compound, system, method, intrinsic atomic orbital charge on Cd [e], intrinsic atomic orbital charge on the H3SiO4 ligand [e], mean intrinsic atomic orbital charge per water ligand [e], intrinsic atomic orbital charge on the hydroxide ligand [e], intrinsic atomic orbital charge on the most positive H [e]
aqueous [Cd(H3SiO4)(OH)(H2O)4], "distorted octahedral, singlet, ligand bound by 1 O, protonated at O ×3; ligand, in any protonation state: silicate", ωB97M-V/SMD//B3LYP-D4 with no outer waters, 1.57, -0.92, 0.02, -0.73, 0.431